Simulation summary

crystal; space group; system; functional; remark; lowest optical phonon frequency at Γ (imaginary shown as negative) [cm⁻¹]
monoclinic C8H8BrNO2; P2_1; P = 1 GPa; r²SCAN+D3(BJ); -; 31.21
RhNiAl2; Pmma; -; PET-OMat-S (machine-learned potential); -; 77.98
BaSrAgAs; F-43m; -; AM05; -; 81.86
MgLi2PbS4; I-42m; -; PBEsol+D3(BJ); -; 79.75
Pd6NiBi; P4/mmm; -; DFT (PBEsol); -; 77.51
Ag2B2S2TeSe; C2; -; MACE-MPA-0 (machine-learned potential); doubtful: it relaxed to a cell whose proportions differ from the given one's by over 8%; 35.75
orthorhombic Ba4CuAgSi6; Fmm2; -; SevenNet-0 (machine-learned potential); -; 45.14
rhombohedral Y4Pd2ZnGa; R-3m; -; PET-OMat-S (machine-learned potential); -; 48.29
monoclinic Ag5Au3; P2/m; -; EAM (force field); -; 57.04
Ti6In2N; P-3m1; -; DFT (PBEsol); -; 84.51
trigonal BaMoPO6; P312; -; PET-OMat-S (machine-learned potential); -; 94.29
tetragonal Rb2HgSnSe4; I-42m; -; SevenNet-l3i5 (machine-learned potential); -; 29.87